Computed values

DFT-HSE06 gives MgSiB₄ [Pmmm] (remark: doubtful: it includes the strain energy of another functional's geometry) an energy relative to the P6/mmm order of -0.723 meV/atom.
r2SCAN+SOC gives TaNbB₄ [Pmmm] an energy relative to the P6/mmm order of 0.514 meV/atom.